hybrid DFT (HSE06) run on trigonal Zr2PdMn3Al2 (P3m1), biaxial ε_∥ = -1.6%, (10-10) plane finished: electronic density of states near the Fermi level (within about 0.2 eV) = 0.281 states/eV per atom, degree of spin polarisation around E_F = -4.94 %, maximum local spin moment = 4.036 μ_B